DFT results

We ran r2SCAN+rVV10 on a single Ni adatom on Al(100) (remark: the adatom is metastable, as it's lower once it enters or rearranges the surface) and found that its shortest distance to an Al atom at the most stable adsorption site is 2.24 Å, its adatom z coordinate at its ground-state site, with the clean surface's topmost atom at z = 0 is -0.21 Å and its magnitude of the Hirshfeld atomic spin population N↑ − N↓ of the adatom at the minimum-energy site is 0.00 Bohr magnetons.